r²SCAN gives Ba3Sc2V2As2O5 [I4/mmm] a density of 5.51 g/cm³, an energy above competing phases of -3 meV/atom and a cohesive energy of 5.65 eV/atom.